Crystal; Case; Theory; Result
isolated neutral O–Zn atom pair; minimum-energy electronic state among those found; scalar-relativistic r2SCAN; "energy of the next electron configuration found above the lowest (1.5 Å apart) 0.91 eV; energy of the next electron configuration found above the lowest (1.6 Å apart) 0.48 eV"
an isolated pair of neutral In and Sn atoms; lowest electronic state found; scalar-relativistic r2SCAN; "energy of the next electron configuration found above the lowest (0.35 Å apart) 0.17 eV; energy of the next electron configuration found above the lowest (0.4 Å apart) 0.40 eV; energy of the next electron configuration found above the lowest (0.45 Å apart) 0.22 eV; energy of the next electron configuration found above the lowest (0.5 Å apart) 0.82 eV; energy of the next electron configuration found above the lowest (0.6 Å apart) 0.75 eV; energy of the next electron configuration found above the lowest (0.7 Å apart) 0.29 eV"
isolated neutral He–Re atom pair; minimum-energy electronic state among those found; scalar-relativistic r2SCAN; "energy of the next electron configuration found above the lowest (1.5 Å apart) 0.07 eV; energy of the next electron configuration found above the lowest (1.6 Å apart) 0.42 eV; energy of the next electron configuration found above the lowest (1.8 Å apart) 0.63 eV; energy of the next electron configuration found above the lowest (2 Å apart) 0.79 eV; energy of the next electron configuration found above the lowest (2.2 Å apart) 0.92 eV"
isolated neutral Xe–Pt atom pair; minimum-energy electronic state among those found; scalar-relativistic r2SCAN; "energy of the next electron configuration found above the lowest (0.45 Å apart) 0.44 eV; energy of the next electron configuration found above the lowest (0.5 Å apart) 0.03 eV; energy of the next electron configuration found above the lowest (0.6 Å apart) 0.48 eV; energy of the next electron configuration found above the lowest (0.7 Å apart) 0.56 eV; energy of the next electron configuration found above the lowest (0.9 Å apart) 0.59 eV; energy of the next electron configuration found above the lowest (2.4 Å apart) 0.85 eV"
an isolated pair of neutral Ti and Os atoms; lowest electronic state found; scalar-relativistic r2SCAN; "energy of the next electron configuration found above the lowest (0.3 Å apart) 0.13 eV; energy of the next electron configuration found above the lowest (0.35 Å apart) 0.06 eV; energy of the next electron configuration found above the lowest (0.4 Å apart) 0.83 eV; energy of the next electron configuration found above the lowest (0.45 Å apart) 0.58 eV; energy of the next electron configuration found above the lowest (0.5 Å apart) 0.04 eV; energy of the next electron configuration found above the lowest (0.6 Å apart) 0.72 eV"
an isolated pair of neutral Na and Ni atoms; lowest electronic state found; scalar-relativistic r2SCAN; "energy of the next electron configuration found above the lowest (0.7 Å apart) 0.64 eV; energy of the next electron configuration found above the lowest (0.8 Å apart) 0.32 eV; energy of the next electron configuration found above the lowest (0.9 Å apart) 0.25 eV; energy of the next electron configuration found above the lowest (1 Å apart) 0.64 eV; energy of the next electron configuration found above the lowest (1.5 Å apart) 0.70 eV; energy of the next electron configuration found above the lowest (1.6 Å apart) 0.32 eV"
an isolated pair of neutral K and Mn atoms; lowest electronic state found; scalar-relativistic r2SCAN; "energy of the next electron configuration found above the lowest (2.6 Å apart) 0.26 eV; energy of the next electron configuration found above the lowest (2.8 Å apart) 0.13 eV; energy of the next electron configuration found above the lowest (3 Å apart) 0.02 eV; energy of the next electron configuration found above the lowest (3.25 Å apart) 0.01 eV"
isolated neutral O–Nb atom pair; minimum-energy electronic state among those found; scalar-relativistic r2SCAN; "energy of the next electron configuration found above the lowest (0.6 Å apart) 0.09 eV; energy of the next electron configuration found above the lowest (0.7 Å apart) 0.78 eV; energy of the next electron configuration found above the lowest (0.8 Å apart) 0.28 eV; energy of the next electron configuration found above the lowest (0.9 Å apart) 0.89 eV; energy of the next electron configuration found above the lowest (1 Å apart) 0.95 eV"